{"formula": "Zn at the fcc Cu Σ5 (210)[001] symmetric tilt GB", "case": "solute at its minimum-energy site, area per solute 0.86 nm²", "xc": "r²SCAN", "nearest Cu neighbor distance of the Zn solute [Å]": 2.62, "Zn solute charge from Bader analysis [e]": 0.27, "Voronoi cell volume of the Zn solute [Å3]": 13.6}